Simulation summary

At the r²SCAN level, CrRh2Pd [R-3m, No. 166] shows a DOS at the Fermi level of 0.87 per eV per atom.